Task: estimate the optB88-vdW//rev-vdW-DF2 result for the reaction Ni(cyclo[CCHCHCHCH])(NO)* → Ni(NO)* + cyclo[CCHCHCHCH]* on Ni/Si-terminated NiSi(010) (axes b < a < c) (remark: the same calculation in rev-vdW-DF2 missed its lab check; an adsorbate's ring lies on the surface, and has nearly left its metal).
Answer: barrier height from the adsorbed reactant to the transition state 0.10 eV